Relaxed structures from a DFT study of As on Si's site next to B on C's site in SiC (P63mc)

They can include metastable forms and reference structures, such as a clean host or a free molecule. Learned potentials proposed many of the starting structures, and made any amorphous part.

A periodic cell (AsBC199Si199, charge +1, net moment 1 μB), relaxed in DD-r2SCAN (15.1% exact exchange):
400
Lattice="15.3472 0 0 -7.6736 13.291 0 0 0 20.0951" pbc="T T T"
Si 3.069 0 0
Si 6.14 0.001 0
Si 9.209 0.001 0.001
Si 12.276 0 0
Si 15.345 0 0
Si -1.536 2.659 0.001
Si 1.534 2.659 0
Si 4.605 2.659 0
Si 7.675 2.66 0.002
Si 10.743 2.659 0
Si -3.07 5.317 0
Si -0.001 5.317 0
Si 3.069 5.317 -0.001
Si 6.139 5.317 0.001
Si 9.209 5.317 0
Si -4.605 7.973 0.001
Si -1.535 7.974 0
Si 1.534 7.975 -0.001
Si 4.604 7.975 0
Si 7.673 7.974 0
Si -3.07 10.632 0
Si 0 10.633 -0.001
Si 3.069 10.633 0
Si 6.137 10.632 0
Si 9.207 10.632 0
C -0.001 0 1.883
C 3.069 0 1.883
C 6.139 0 1.883
C 9.209 0 1.884
C 12.276 0 1.883
C -1.536 2.659 1.884
C 1.534 2.659 1.883
C 4.604 2.659 1.883
C 7.675 2.659 1.884
C 10.743 2.659 1.884
C -3.07 5.317 1.883
C -0.001 5.317 1.883
C 3.069 5.317 1.882
C 6.139 5.317 1.884
C 9.208 5.317 1.884
C -4.604 7.974 1.884
C -1.535 7.974 1.883
C 1.534 7.975 1.883
C 4.603 7.975 1.883
C 7.673 7.974 1.883
C -6.14 10.632 1.883
C -3.069 10.632 1.883
C 0 10.633 1.882
C 3.069 10.633 1.883
C 6.137 10.632 1.883
Si -0.001 1.773 2.508
Si 3.069 1.773 2.507
Si 6.14 1.773 2.508
Si 9.209 1.772 2.511
Si 12.277 1.772 2.511
Si -1.535 4.431 2.51
Si 1.534 4.432 2.508
Si 4.604 4.432 2.508
Si 7.674 4.431 2.511
Si 10.743 4.431 2.511
Si -3.069 7.088 2.51
Si 0 7.089 2.51
Si 3.069 7.089 2.51
Si 6.138 7.089 2.511
Si 9.208 7.088 2.511
Si -4.605 9.746 2.508
Si -1.534 9.746 2.508
Si 1.535 9.747 2.51
Si 4.603 9.746 2.51
Si 7.671 9.746 2.508
Si -6.14 12.405 2.507
Si -3.069 12.405 2.507
Si 0.001 12.404 2.508
Si 3.069 12.405 2.511
Si 6.137 12.404 2.508
C -0.001 1.772 4.399
C 3.069 1.773 4.398
C 6.14 1.773 4.399
C 9.209 1.772 4.401
C 12.277 1.772 4.401
C -1.535 4.431 4.401
C 1.534 4.433 4.398
C 4.604 4.433 4.398
C 7.674 4.431 4.401
C 10.743 4.431 4.402
C -3.069 7.089 4.401
C 0 7.089 4.401
C 3.069 7.089 4.401
C 6.138 7.089 4.401
C 9.208 7.089 4.401
C -4.605 9.746 4.399
C -1.533 9.746 4.398
C 1.535 9.746 4.401
C 4.603 9.746 4.401
C 7.67 9.745 4.398
C -6.14 12.405 4.398
C -3.069 12.405 4.398
C 0.002 12.404 4.398
C 3.069 12.404 4.401
C 6.136 12.403 4.398
Si 3.069 0 5.008
Si 6.143 -0.001 5.01
Si 9.209 0 5.019
Si 12.276 0 5.019
Si -1.536 2.659 5.018
Si 1.533 2.662 5.01
Si 4.605 2.663 5.01
Si 7.675 2.659 5.018
Si 10.743 2.659 5.02
Si -3.07 5.317 5.02
Si -0.001 5.317 5.019
Si 3.069 5.318 5.018
Si 6.139 5.318 5.019
Si 9.209 5.317 5.02
Si -4.604 7.974 5.018
Si -1.534 7.974 5.019
Si 1.534 7.975 5.02
Si 4.603 7.975 5.021
Si 7.672 7.974 5.019
Si -3.067 10.63 5.01
Si 0.001 10.632 5.018
Si 3.069 10.633 5.021
Si 6.136 10.632 5.018
Si 9.204 10.63 5.01
Si 7.668 13.289 5.01
C 3.069 0 6.903
C 6.145 -0.001 6.896
C 9.209 0 6.905
C 12.276 -0.001 6.905
C -1.535 2.659 6.905
C 1.534 2.664 6.896
C 4.606 2.664 6.896
C 7.675 2.659 6.905
C 10.744 2.659 6.906
C -3.069 5.317 6.906
C 0 5.317 6.906
C 3.069 5.317 6.905
C 6.139 5.318 6.905
C 9.209 5.317 6.906
C -4.604 7.975 6.905
C -1.534 7.975 6.906
C 1.534 7.975 6.906
C 4.603 7.974 6.906
C 7.672 7.974 6.905
C -3.066 10.63 6.896
C 0 10.633 6.905
C 3.068 10.633 6.906
C 6.137 10.632 6.905
C 9.202 10.628 6.895
C 7.666 13.288 6.895
Si 1.521 0.891 7.49
Si 4.616 0.893 7.492
Si 7.678 0.888 7.528
Si 10.743 0.887 7.532
Si 13.807 0.887 7.528
Si -0.003 3.547 7.528
Si 3.07 3.546 7.525
Si 6.143 3.548 7.528
Si 9.21 3.546 7.533
Si 12.277 3.545 7.533
Si -1.535 6.203 7.532
Si 1.535 6.203 7.532
Si 4.604 6.203 7.532
Si 7.674 6.202 7.532
Si 10.743 6.202 7.533
Si -3.069 8.858 7.528
Si 0 8.861 7.532
Si 3.069 8.861 7.534
Si 6.137 8.86 7.533
Si 9.206 8.856 7.528
Si -4.607 11.505 7.49
Si -1.533 11.519 7.525
Si 1.535 11.519 7.532
Si 4.602 11.519 7.533
Si 7.669 11.517 7.526
C 1.495 0.904 9.384
C 4.639 0.906 9.386
C 7.677 0.89 9.421
C 10.743 0.888 9.423
C 13.808 0.888 9.421
C -0.001 3.544 9.423
C 3.071 3.543 9.423
C 6.144 3.546 9.421
C 9.211 3.546 9.424
C 12.279 3.546 9.425
C -1.534 6.203 9.424
C 1.535 6.202 9.425
C 4.605 6.202 9.425
C 7.675 6.202 9.423
C 10.745 6.204 9.425
C -3.07 8.861 9.423
C 0 8.862 9.425
C 3.069 8.861 9.425
C 6.137 8.859 9.425
C 9.207 8.857 9.421
C -4.609 11.476 9.384
C -1.535 11.522 9.423
C 1.534 11.52 9.425
C 4.602 11.519 9.425
C 7.67 11.517 9.422
As 3.067 -0.001 10.018
Si 9.213 0.001 10.045
Si 12.271 -0.001 10.046
Si 1.533 2.678 10.045
Si 4.612 2.683 10.047
Si 7.68 2.662 10.046
Si 10.745 2.66 10.046
Si 13.81 2.659 10.047
Si -3.069 5.317 10.047
Si 0 5.32 10.043
Si 3.071 5.321 10.045
Si 6.142 5.321 10.045
Si 9.21 5.318 10.046
Si -1.532 7.974 10.043
Si 1.535 7.975 10.045
Si 4.602 7.974 10.046
Si 7.669 7.97 10.046
Si 10.742 7.973 10.047
Si -3.053 10.622 10.045
Si 0.004 10.632 10.045
Si 3.068 10.632 10.046
Si 6.13 10.628 10.048
Si -1.509 13.286 10.047
Si 9.184 10.614 10.052
Si 7.645 13.28 10.052
C 6.17 0.01 11.932
C 9.216 0.004 11.929
C 12.266 0 11.93
C -1.533 2.657 11.931
C 1.534 2.651 11.928
C 4.628 2.68 11.932
C 7.684 2.664 11.93
C 10.747 2.661 11.93
C -3.067 5.318 11.931
C -0.001 5.314 11.928
C 3.072 5.315 11.931
C 6.146 5.322 11.929
C 9.212 5.319 11.93
C -4.604 7.978 11.931
C -1.538 7.975 11.928
C 1.533 7.974 11.93
C 4.601 7.972 11.931
C 7.668 7.965 11.93
C -3.076 10.636 11.928
C 0 10.636 11.931
C 3.066 10.632 11.931
C 6.129 10.627 11.932
C 9.182 10.601 11.932
B -4.638 13.271 11.949
C 7.632 13.285 11.932
Si -0.006 1.763 12.568
Si 3.107 1.85 12.615
Si 6.159 1.784 12.569
Si 9.216 1.776 12.562
Si 12.277 1.771 12.562
Si -1.537 4.429 12.563
Si 1.539 4.442 12.569
Si 7.68 4.436 12.562
Si 10.745 4.432 12.561
Si 4.618 4.451 12.566
Si -3.072 7.088 12.563
Si 0.004 7.091 12.564
Si 3.069 7.091 12.562
Si 6.137 7.088 12.562
Si 9.207 7.089 12.562
Si -4.615 9.747 12.568
Si -1.523 9.745 12.569
Si 1.536 9.746 12.562
Si 4.597 9.743 12.562
Si 7.655 9.728 12.564
Si -6.212 12.364 12.596
Si -2.983 12.4 12.615
Si 0.025 12.407 12.566
Si 3.068 12.404 12.562
Si 6.113 12.399 12.564
C 10.744 4.431 14.45
C -0.001 7.088 14.45
C 0.001 1.768 14.455
C 3.077 1.788 14.477
C 6.143 1.775 14.456
C 9.211 1.773 14.451
C 12.278 1.771 14.45
C -1.535 4.429 14.45
C 1.535 4.43 14.451
C 4.607 4.433 14.453
C 7.676 4.432 14.451
C -3.07 7.09 14.45
C 3.068 7.088 14.45
C 6.137 7.088 14.451
C 9.208 7.09 14.45
C -1.535 9.748 14.451
C 1.533 9.746 14.45
C 4.6 9.745 14.451
C 7.667 9.742 14.453
C -4.607 9.751 14.455
C -6.159 12.394 14.48
C -3.052 12.404 14.477
C 0.004 12.407 14.453
C 3.068 12.404 14.451
C 6.131 12.403 14.453
Si 6.151 0.007 15.091
Si 9.212 0.003 15.076
Si 12.274 0 15.076
Si 1.527 2.661 15.086
Si 4.616 2.666 15.091
Si 7.68 2.662 15.077
Si 10.745 2.66 15.074
Si 13.811 2.657 15.075
Si -3.07 5.316 15.073
Si -0.003 5.316 15.075
Si 3.071 5.318 15.077
Si 6.143 5.319 15.076
Si 9.21 5.318 15.074
Si -1.537 7.972 15.075
Si 1.534 7.975 15.075
Si 4.603 7.974 15.074
Si 7.672 7.972 15.076
Si 10.741 7.974 15.075
Si -3.071 10.625 15.085
Si 0.001 10.634 15.077
Si 3.068 10.633 15.074
Si 6.134 10.63 15.075
Si 9.199 10.625 15.087
Si -4.613 13.286 15.076
Si 7.662 13.287 15.087
C 3.068 0 16.956
C 6.143 0.003 16.965
C 9.209 0.001 16.958
C 12.276 0 16.957
C 15.341 0.001 16.965
C -1.535 2.658 16.957
C 1.533 2.659 16.962
C 4.608 2.661 16.965
C 7.676 2.66 16.958
C 10.744 2.659 16.956
C -3.069 5.317 16.955
C 0 5.316 16.956
C 3.069 5.316 16.957
C 6.14 5.317 16.958
C 9.209 5.317 16.956
C -4.605 7.975 16.957
C -1.535 7.975 16.956
C 1.534 7.975 16.956
C 4.603 7.974 16.956
C 7.673 7.973 16.957
C -3.07 10.632 16.962
C -0.001 10.634 16.957
C 3.068 10.633 16.956
C 6.137 10.632 16.957
C 9.206 10.628 16.964
Si 1.531 0.885 17.589
Si 4.604 0.886 17.589
Si 7.677 0.889 17.591
Si 10.743 0.887 17.587
Si 13.809 0.887 17.59
Si -0.003 3.545 17.588
Si 3.07 3.546 17.589
Si 6.143 3.547 17.591
Si 9.211 3.546 17.586
Si 12.277 3.545 17.586
Si -1.535 6.202 17.585
Si 1.534 6.203 17.586
Si 4.605 6.203 17.586
Si 7.674 6.202 17.587
Si 10.743 6.202 17.585
Si -3.07 8.858 17.588
Si 0 8.861 17.586
Si 3.069 8.861 17.585
Si 6.138 8.86 17.586
Si 9.207 8.857 17.59
Si -4.607 11.517 17.589
Si -1.534 11.519 17.589
Si 1.535 11.52 17.586
Si 4.602 11.519 17.586
Si 7.67 11.517 17.589
C 1.534 0.886 19.476
C 4.604 0.886 19.476
C 7.675 0.888 19.477
C 10.743 0.887 19.475
C 13.81 0.887 19.477
C -0.001 3.545 19.475
C 3.069 3.545 19.476
C 6.14 3.545 19.477
C 9.209 3.545 19.475
C 12.277 3.545 19.474
C -1.535 6.203 19.474
C 1.534 6.203 19.474
C 4.604 6.202 19.474
C 7.674 6.202 19.475
C 10.743 6.202 19.474
C -3.07 8.86 19.475
C 0 8.861 19.474
C 3.069 8.861 19.474
C 6.138 8.86 19.474
C 9.208 8.859 19.477
C -4.605 11.519 19.476
C -1.535 11.519 19.476
C 1.534 11.52 19.474
C 4.603 11.519 19.474
C 7.672 11.518 19.476

A periodic cell (AsBC199Si199), relaxed in DD-r2SCAN (15.1% exact exchange):
400
Lattice="15.3472 0 0 -7.6736 13.291 0 0 0 20.0951" pbc="T T T"
Si 9.208 0.001 -0.001
Si 12.278 0.002 0
Si 1.535 2.658 -0.001
Si 7.674 2.659 -0.002
Si 10.744 2.658 -0.001
Si 13.811 2.657 0
Si -3.07 5.316 -0.001
Si 0 5.315 0
Si 3.07 5.318 -0.001
Si 9.208 5.316 -0.002
Si -1.534 7.974 -0.001
Si 1.535 7.975 0
Si 4.603 7.974 -0.001
Si 0.001 10.633 -0.001
Si 3.07 10.634 0
Si 6.139 10.632 -0.001
C 3.124 0.014 1.872
C 6.148 0.002 1.882
C 9.2 0.001 1.883
C 12.246 0 1.885
B 15.319 0.016 1.873
C -1.55 2.685 1.885
C 1.549 2.688 1.886
C 4.609 2.661 1.882
C 7.674 2.659 1.883
C 10.741 2.659 1.884
C -3.074 5.323 1.883
C -0.001 5.321 1.885
C 3.073 5.325 1.884
C 6.14 5.316 1.883
C 9.208 5.316 1.883
C -1.535 7.975 1.884
C 1.534 7.975 1.884
C 4.599 7.967 1.884
C 7.674 7.969 1.882
C 10.746 7.966 1.882
C -3.067 10.631 1.885
C -0.001 10.633 1.884
C 3.065 10.631 1.885
C 6.12 10.606 1.886
C 9.224 10.578 1.872
Si -0.004 1.822 2.528
Si 3.071 1.798 2.516
Si 6.142 1.774 2.512
Si 9.208 1.773 2.512
Si 12.278 1.772 2.513
Si -1.543 4.44 2.511
Si 1.541 4.444 2.512
Si 4.605 4.435 2.511
Si 7.674 4.43 2.512
Si 10.743 4.43 2.512
Si -3.068 7.085 2.512
Si 0 7.09 2.512
Si 3.069 7.089 2.512
Si 6.135 7.086 2.512
Si 9.208 7.084 2.512
Si -4.584 9.722 2.516
Si -1.53 9.744 2.513
Si 1.534 9.746 2.512
Si 4.595 9.735 2.512
Si 7.652 9.733 2.516
As -6.133 12.402 2.512
Si -3.038 12.4 2.516
Si 0.003 12.405 2.512
Si 3.057 12.407 2.512
Si 6.093 12.383 2.528
C -0.001 1.795 4.429
C 3.067 1.773 4.406
C 6.139 1.773 4.403
C 9.208 1.773 4.403
C 12.278 1.772 4.406
C -1.537 4.436 4.404
C 1.536 4.436 4.405
C 4.604 4.431 4.403
C 7.673 4.431 4.402
C 10.742 4.431 4.403
C -3.07 7.089 4.403
C -0.001 7.09 4.403
C 3.068 7.089 4.404
C 6.138 7.089 4.403
C 9.208 7.089 4.403
C -4.602 9.744 4.404
C -1.535 9.747 4.403
C 1.533 9.747 4.403
C 4.6 9.743 4.405
C 7.672 9.749 4.406
C -3.066 12.405 4.404
C -0.001 12.405 4.403
C 3.063 12.405 4.404
C 6.119 12.394 4.429
C -6.125 12.397 4.456
Si 3.09 0.009 5.043
Si 6.144 0.002 5.026
Si 9.207 0.001 5.025
Si 12.269 -0.001 5.032
Si 15.323 0.014 5.024
Si -1.538 2.666 5.032
Si 1.531 2.667 5.034
Si 4.605 2.661 5.025
Si 7.675 2.659 5.024
Si 10.744 2.658 5.024
Si -3.071 5.317 5.025
Si -0.001 5.318 5.024
Si 3.069 5.319 5.026
Si 6.139 5.317 5.024
Si 9.208 5.315 5.024
Si -1.535 7.974 5.025
Si 1.534 7.975 5.024
Si 4.602 7.974 5.026
Si 7.672 7.972 5.025
Si 10.744 7.97 5.026
Si -3.067 10.631 5.027
Si 0 10.633 5.025
Si 3.067 10.633 5.024
Si 6.13 10.631 5.034
Si 9.21 10.611 5.043
C -0.001 0 6.909
C 3.072 0.002 6.917
C 6.139 0.001 6.91
C 9.207 0.001 6.91
C 12.273 0.002 6.916
C 1.538 2.662 6.916
C 4.604 2.659 6.909
C 7.673 2.659 6.908
C 10.741 2.659 6.909
C 13.808 2.662 6.915
C -3.071 5.317 6.909
C -0.001 5.318 6.909
C 3.07 5.317 6.91
C 6.138 5.317 6.908
C 9.207 5.317 6.908
C -4.605 7.974 6.91
C -1.535 7.975 6.908
C 1.534 7.975 6.908
C 4.604 7.974 6.91
C 7.673 7.974 6.909
C -3.07 10.633 6.909
C -0.001 10.633 6.908
C 3.068 10.633 6.909
C 6.137 10.629 6.916
C 9.208 10.63 6.917
Si 1.533 0.889 7.539
Si 4.607 0.889 7.542
Si 7.674 0.887 7.538
Si 10.74 0.888 7.54
Si 13.809 0.888 7.539
Si -0.002 3.546 7.539
Si 3.07 3.547 7.541
Si 6.139 3.545 7.537
Si 9.208 3.545 7.537
Si 12.275 3.546 7.54
Si -1.536 6.203 7.537
Si 1.534 6.203 7.537
Si 4.604 6.203 7.538
Si 7.673 6.202 7.537
Si 10.742 6.202 7.538
Si -3.07 8.86 7.538
Si 0 8.861 7.537
Si 3.069 8.861 7.537
Si 6.137 8.859 7.541
Si 9.207 8.857 7.542
Si -4.603 11.518 7.541
Si -1.534 11.519 7.538
Si 1.534 11.52 7.537
Si 4.602 11.519 7.539
Si 7.67 11.519 7.539
C 1.534 0.887 9.428
C 4.605 0.887 9.429
C 7.673 0.887 9.427
C 10.741 0.888 9.429
C 13.812 0.887 9.428
C -0.001 3.546 9.428
C 3.07 3.546 9.429
C 6.139 3.545 9.427
C 9.207 3.545 9.427
C 12.275 3.546 9.429
C -1.536 6.203 9.427
C 1.534 6.203 9.427
C 4.604 6.203 9.427
C 7.673 6.202 9.427
C 10.742 6.203 9.427
C -3.07 8.861 9.427
C -0.001 8.861 9.427
C 3.069 8.861 9.427
C 6.138 8.859 9.429
C 9.207 8.86 9.429
C -4.604 11.519 9.428
C -1.535 11.52 9.427
C 1.534 11.52 9.427
C 4.603 11.519 9.428
C 7.673 11.519 9.428
Si -0.001 0.001 10.048
Si 3.069 0.001 10.048
Si 6.139 0.001 10.049
Si 9.207 0.001 10.048
Si 12.276 0.001 10.048
Si -1.536 2.659 10.048
Si 1.534 2.66 10.048
Si 4.605 2.66 10.049
Si 7.673 2.659 10.048
Si 10.741 2.659 10.049
Si -3.071 5.317 10.048
Si -0.001 5.317 10.048
Si 3.069 5.318 10.048
Si 6.138 5.317 10.048
Si 9.207 5.317 10.048
Si -4.605 7.974 10.049
Si -1.535 7.975 10.048
Si 1.534 7.975 10.048
Si 4.603 7.974 10.048
Si 7.672 7.974 10.049
Si -6.14 10.633 10.048
Si -3.069 10.633 10.048
Si 0 10.633 10.048
Si 3.068 10.633 10.048
Si 6.138 10.633 10.048
C -0.001 0 11.93
C 3.069 0 11.931
C 6.139 0 11.931
C 9.207 0 11.931
C 12.276 0.001 11.931
C -1.536 2.659 11.931
C 1.534 2.659 11.931
C 4.604 2.659 11.932
C 7.673 2.659 11.932
C 10.742 2.659 11.932
C -3.07 5.317 11.931
C -0.001 5.318 11.931
C 3.069 5.317 11.931
C 6.138 5.317 11.932
C 9.208 5.317 11.932
C -4.604 7.974 11.931
C -1.535 7.975 11.931
C 1.534 7.975 11.931
C 4.603 7.975 11.931
C 7.673 7.974 11.932
C -6.139 10.633 11.931
C -3.069 10.633 11.931
C -0.001 10.633 11.931
C 3.068 10.633 11.931
C 6.138 10.633 11.931
Si -0.001 1.773 12.558
Si 3.069 1.773 12.559
Si 6.139 1.773 12.56
Si 9.208 1.772 12.56
Si 12.277 1.773 12.559
Si -1.535 4.432 12.559
Si 1.534 4.432 12.559
Si 4.604 4.431 12.56
Si 7.673 4.431 12.56
Si 10.742 4.431 12.56
Si -3.07 7.089 12.56
Si 0 7.089 12.56
Si 3.069 7.089 12.56
Si 6.138 7.089 12.56
Si 9.208 7.089 12.56
Si -4.604 9.747 12.558
Si -1.535 9.747 12.56
Si 1.534 9.747 12.56
Si 4.603 9.747 12.559
Si 7.673 9.747 12.559
Si -6.14 12.405 12.558
Si -3.069 12.405 12.558
Si 0 12.405 12.56
Si 3.068 12.405 12.559
Si 6.138 12.405 12.558
C -0.001 1.773 14.446
C 3.069 1.773 14.447
C 6.139 1.772 14.45
C 9.208 1.772 14.45
C 12.277 1.773 14.448
C -1.535 4.432 14.447
C 1.534 4.433 14.447
C 4.604 4.431 14.45
C 7.673 4.431 14.45
C 10.743 4.431 14.45
C -3.069 7.089 14.449
C 0 7.089 14.45
C 3.069 7.089 14.45
C 6.138 7.089 14.45
C 9.208 7.089 14.45
C -4.603 9.746 14.447
C -1.535 9.747 14.45
C 1.534 9.747 14.45
C 4.602 9.746 14.447
C 7.673 9.747 14.447
C -6.139 12.405 14.446
C -3.068 12.404 14.447
C 0 12.405 14.449
C 3.068 12.404 14.447
C 6.138 12.405 14.446
Si -0.001 0.001 15.066
Si 3.071 -0.001 15.065
Si 6.139 0 15.069
Si 9.208 0 15.07
Si 12.276 -0.001 15.067
Si -1.535 2.66 15.067
Si 1.534 2.661 15.066
Si 4.604 2.659 15.069
Si 7.673 2.659 15.07
Si 10.743 2.658 15.07
Si -3.069 5.317 15.07
Si -0.001 5.317 15.07
Si 3.068 5.317 15.07
Si 6.138 5.317 15.07
Si 9.208 5.317 15.07
Si -4.604 7.975 15.069
Si -1.535 7.975 15.071
Si 1.534 7.975 15.071
Si 4.603 7.975 15.07
Si 7.673 7.975 15.069
Si -6.138 10.632 15.065
Si -3.069 10.633 15.069
Si 0 10.633 15.071
Si 3.069 10.633 15.07
Si 6.136 10.632 15.066
C -0.001 0 16.947
C 3.073 -0.001 16.946
C -1.535 2.662 16.947
C 1.535 2.663 16.946
C -6.136 10.63 16.946
C 6.135 10.631 16.946
C 4.6 13.29 16.947
C 6.14 0 16.953
C 9.208 0 16.954
C 4.604 2.659 16.953
C 7.673 2.659 16.954
C 10.743 2.658 16.954
C -3.07 5.317 16.954
C 0 5.317 16.954
C 3.069 5.318 16.954
C 6.138 5.317 16.954
C 9.208 5.316 16.954
C -4.604 7.974 16.953
C -1.535 7.975 16.955
C 1.534 7.975 16.955
C 4.603 7.975 16.954
C 7.673 7.974 16.953
C -3.069 10.632 16.954
C 0 10.633 16.955
C 3.069 10.633 16.954
Si 1.539 0.891 17.567
Si 4.606 0.887 17.577
Si 7.674 0.886 17.582
Si 10.743 0.886 17.582
Si 13.805 0.89 17.571
Si -0.001 3.544 17.581
Si 3.068 3.546 17.581
Si 6.139 3.545 17.582
Si 9.209 3.544 17.583
Si 12.278 3.545 17.582
Si -1.535 6.202 17.583
Si 1.534 6.203 17.583
Si 4.603 6.203 17.582
Si 7.673 6.202 17.582
Si 10.743 6.202 17.582
Si -3.069 8.86 17.582
Si 0 8.861 17.583
Si 3.069 8.861 17.583
Si 6.137 8.861 17.581
Si 9.208 8.859 17.577
Si -4.605 11.519 17.575
Si -1.534 11.519 17.582
Si 1.535 11.519 17.583
Si 4.604 11.52 17.581
Si 7.672 11.513 17.567
C 1.548 0.895 19.443
C 13.798 0.895 19.447
C 7.672 11.503 19.443
C 4.61 0.888 19.47
C 7.674 0.887 19.472
C 10.74 0.886 19.472
C 0 3.544 19.473
C 3.07 3.547 19.472
C 6.14 3.545 19.472
C 9.208 3.545 19.473
C 12.276 3.547 19.472
C -1.535 6.203 19.474
C 1.534 6.203 19.474
C 4.604 6.202 19.472
C 7.673 6.202 19.472
C 10.742 6.202 19.472
C -3.07 8.861 19.473
C 0 8.861 19.474
C 3.069 8.861 19.474
C 6.137 8.858 19.472
C 9.209 8.855 19.47
C -4.604 11.519 19.47
C -1.535 11.519 19.473
C 1.534 11.519 19.474
C 4.604 11.519 19.473
Si 15.343 0.003 20.044
Si 3.07 0.007 20.066
Si 6.143 0.001 20.092
Si 4.604 2.662 20.091
Si 6.138 5.317 20.093
Si -4.603 7.971 20.092
Si 7.671 7.973 20.091
Si -3.068 10.632 20.092
Si 9.203 10.629 20.066
